First-principles data

BaPdLiGa [R3m] by r²SCAN+SOC → calculated E<sub>gap</sub> 0.0 eV
O<sub>6</sub>Sn<sub>2</sub>Ti [P312] by MN15 → calculated E<sub>gap</sub> 6.0 eV
theta-alumina, +3.6% uniaxial strain along [100] by LDA → calculated E<sub>gap</sub> 4.6 eV [measured: unstrained Al2O3 (θ, C2/m): band gap 7.4 eV]
ramsdellite-type titanium dioxide, -1.2% uniaxial strain along [001] by HSE → calculated E<sub>gap</sub> 4.1 eV [measured: unstrained TiO2 (phase not stated): band gap 3.03 eV (300 K)]
PbSi7C3Ge5 [R3m] by BLYP → calculated E<sub>gap</sub> 0.0 eV
Bi<sub>2</sub>Ca<sub>5</sub>O<sub>2</sub> [P4/mmm], +3.6% biaxial strain in the (001) plane, other dimensions held by GW (G₀W₀@HSE06) → calculated E<sub>gap</sub> 2.3 eV
Ga<sub>7</sub>P<sub>5</sub>Sb<sub>2</sub> [R3m], +1.5% biaxial strain in the (10-10) plane by OFR2 → calculated E<sub>gap</sub> 0.0 eV
Fe<sub>4</sub>Si<sub>4</sub>U [I4/m], +3.6% biaxial strain in the (001) plane by PBEsol+SOC (remark: not the ground state) → calculated E<sub>gap</sub> 0.0 eV
Be<sub>3</sub>SeTe<sub>5</sub>Zn<sub>3</sub> [P3m1] by HSEsol → calculated E<sub>gap</sub> 1.9 eV
CrFe<sub>2</sub>Ni<sub>9</sub> [P4/mmm] by OFR2 → calculated E<sub>gap</sub> 0.0 eV
CoFeNi<sub>5</sub>Pd<sub>4</sub> [Cm], -1.5% biaxial strain in the (001) plane by HSE → calculated E<sub>gap</sub> 0.0 eV
C<sub>4</sub>Ge<sub>2</sub>Pb<sub>3</sub>Sn<sub>3</sub> [Pmm2], -1% uniaxial strain along [100] by r²SCAN → calculated E<sub>gap</sub> 0.0 eV